DFT results

| Formula | System | Functional | Remark | Result |
|---|---|---|---|---|
| amorphous HfO2 film surface with an areal OH density of 6.7/nm² | reaction [C2H5S2]* + HfCl4 → Cl* + [C2H5S2]HfCl3 at a full inhibitor layer of 1,2-ethanedithiol (bound by ethanedithiol + OH* → C2H5S2* + H2O; 3.3 per nm²), 1.19 nm² cell | rev-vdW-DF2//r²SCAN+rVV10 | not checked against measurements; an unconfirmed saddle; one patch of a glass that a learned potential made | energy of the transition state with respect to the separated reactants -0.48 eV; activation barrier from the adsorbed state 0.51 eV |
| bare Cu(111) | reaction [C4H9S]* + Co(CO)3(NO) → [C4H9S]Co(CO)2(NO)* + CO at a full inhibitor layer of butanethiol (bound by BuSH → C4H9S* + ½ H2; 6.1 per nm²), 1.48 nm² cell | optB88-vdW//r²SCAN+rVV10 | not checked against measurements; from a constrained structure, not a true saddle | energy of the transition state with respect to the separated reactants 3.45 eV; activation barrier from the adsorbed state 3.90 eV |
| amorphous SiO2 with 4.1 OH per nm² | reaction O-H* + Ru(EtCp)(NC4H4) → O-Ru(EtCp)* + pyrrole (Ru(EtCp)(NC4H4) = (ethylcyclopentadienyl)(pyrrolyl)ruthenium) at a full inhibitor layer of (dimethylamino)trimethylsilane (bound by SiMe3(NMe2) + H* → SiC3H9* + C2H7N; 2.8 per nm²), 1.45 nm² cell | optB88-vdW//r²SCAN+rVV10 | not checked against measurements; one patch of a glass that a learned potential made; the slab has a lower form | energy of the transition state with respect to the separated reactants -0.07 eV; activation barrier from the adsorbed state 0.78 eV; shift of the transition-state energy by the inhibitor, inhibited less uninhibited surface, each at its best site 0.71 eV; reaction energy between isolated reactants and isolated products 0.93 eV |
| O-Ru(C5H5)*-bearing amorphous Ta2O5 (4.7 OH per nm²) from O-H* + Ru(C5H5)2 → O-Ru(C5H5)* + C5H6 | reaction Ru(C5H5)* + H2 → RuH(C5H5)* + H* (with that H on an atom that held the fragment), 1.27 nm² cell | rev-vdW-DF2//r²SCAN+rVV10 | not checked against measurements; one patch of a glass that a learned potential made; the slab has a lower form | energy of the transition state with respect to the separated reactants 0.79 eV; reaction energy from the separated reactants to the adsorbed products 0.00 eV |
| clean TiN(100) surface | reaction RuCpEt(CO)2 → Ru(C5H5)Et(CO)* + CO* (RuCpEt(CO)2 = dicarbonyl(cyclopentadienyl)(ethyl)ruthenium) at a full inhibitor layer of acetylacetone (enol) (bound by Hacac → C5H7O2* + ½ H2; 3.4 per nm²), 1.78 nm² cell | r²SCAN+rVV10 | not checked against measurements; from a constrained structure, not a true saddle | energy of the transition state with respect to the separated reactants 3.50 eV; shift of the transition-state energy by the inhibitor, inhibited less uninhibited surface, each at its best site 4.12 eV |
| disordered RuO2 layer on Ru(0001), with 3.8 OH per nm² (a model of ruthenium's native oxide) | reaction [C5H7O2]* + MoCl5 → Cl* + [C5H7O2]MoCl4* at a full inhibitor layer of acetylacetone (enol) (bound by Hacac + OH* → C5H7O2* + H2O; 2.5 per nm²), 1.57 nm² cell | rev-vdW-DF2//r²SCAN+rVV10 | not checked against measurements; from a constrained structure, not a true saddle; its electronic state is in doubt; one patch of a glass that a learned potential made; the top may be a constrained point on the way into the layer | energy of the transition state with respect to the separated reactants 0.56 eV; activation barrier from the adsorbed state 2.13 eV |
| clean (110) facet of Mo | reaction [C4H9S]* + ZnEt2 → Et* + [C4H9S]ZnEt* (ZnEt2 = diethylzinc) at a full inhibitor layer of butanethiol (bound by BuSH → C4H9S* + ½ H2; 5.9 per nm²), less one molecule per cell,, 1.54 nm² cell | rev-vdW-DF2//r²SCAN+rVV10 | not checked against measurements; from a constrained structure, not a true saddle; the top may be a constrained point on the way into the layer | energy of the transition state with respect to the separated reactants 0.19 eV |
| Ru(0001), with a quarter layer of O in hcp hollows (2×2) | reaction Ru(tmm)(CO)3 → C7H5O3Ru* + H* (by C-H scission, on the surface's metal atoms; Ru(tmm)(CO)3 = tricarbonyl(trimethylenemethane)ruthenium) at a full inhibitor layer of aniline (bound by aniline → C6H6N* + ½ H2; 4.0 per nm²), 1.76 nm² cell | optB88-vdW//r²SCAN+rVV10 | not checked against measurements; an unconfirmed saddle; includes a rearrangement of the surface; the inhibitors move aside, over an unknown barrier | energy of the transition state with respect to the separated reactants 1.46 eV; activation barrier from the adsorbed state 2.09 eV; shift of the transition-state energy by the inhibitor, inhibited less uninhibited surface, each at its best site 2.82 eV |
| bare W(110) | reaction Mo(CO)6 → Mo(CO)5* + CO* at a full inhibitor layer of 1-octanethiol (bound by OctSH → C8H17S* + ½ H2; 6.1 per nm²), 1.48 nm² cell | optB88-vdW//r²SCAN+rVV10 | not checked against measurements; the inhibitors move aside, over an unknown barrier; the top may be a constrained point on the way into the layer | energy of the transition state with respect to the separated reactants 5.48 eV; shift of the transition-state energy by the inhibitor, inhibited less uninhibited surface, each at its best site 9.98 eV |
| amorphous Al2O3 with 7.2 OH per nm² | reaction O-H* + MoCl5 → O-MoCl4* + HCl at a full inhibitor layer of pinacolborane (bound by HBpin + H* → BC6H12O2* + H2; 2.7 per nm²), less one molecule per cell,, 1.11 nm² cell | optB88-vdW//r²SCAN+rVV10 | not checked against measurements; one patch of a glass that a learned potential made; the slab has a lower form | energy of the transition state with respect to the separated reactants -0.27 eV; activation barrier from the adsorbed state 1.13 eV; shift of the transition-state energy by the inhibitor, inhibited less uninhibited surface, each at its best site 0.96 eV; reaction energy from the separated reactants to the adsorbed products -1.14 eV; reaction energy between isolated reactants and isolated products -1.35 eV |
| Cu2O(100) with 5.6 bridging OH per nm² (a model of copper's native oxide) | reaction O-H* + MoO2(acac)2 → O-MoO(OH)(acac)2* (MoO2(acac)2 = bis(acetylacetonato)dioxomolybdenum), 1.43 nm² cell | r²SCAN+rVV10 | this method missed its lab check on barriers; a higher saddle may lie on the way; an unconfirmed saddle | energy of the transition state with respect to the separated reactants -0.34 eV |
| clean (0001) facet of Co | reaction [C4H9O3P]H* + MoCl5 → [C4H9O3P]MoCl4* + HCl at a full inhibitor layer of butylphosphonic acid (bound by BuPO3H2 → PC4H10O3* + ½ H2; 5.4 per nm²), less one molecule per cell,, 1.47 nm² cell | optB88-vdW//r²SCAN+rVV10 | not checked against measurements; the top may be a constrained point on the way into the layer | energy of the transition state with respect to the separated reactants -0.01 eV |
| amorphous Si3N4 with 4.3 NH2 and 4.3 NH per nm² | reaction N-H* + Hf(NMe2)4 → N-Hf(NMe2)3* + HNMe2 (Hf(NMe2)4 = tetrakis(dimethylamido)hafnium) at a full inhibitor layer of (3-aminopropyl)triethoxysilane (bound by APTES → SiC9H22NO3* + H*; 1.7 per nm²), less one molecule per cell,, 1.16 nm² cell | ωB97M-V//r²SCAN+rVV10 | not checked against measurements; its edge-sharing tetrahedra may be unusually reactive; one patch of a glass that a learned potential made; the slab has a lower form | energy of the transition state with respect to the separated reactants -0.87 eV; activation barrier from the adsorbed state 0.44 eV; shift of the transition-state energy by the inhibitor, inhibited less uninhibited surface, each at its best site 0.12 eV; reaction energy from the separated reactants to the adsorbed products -1.11 eV; reaction energy between isolated reactants and isolated products -1.29 eV |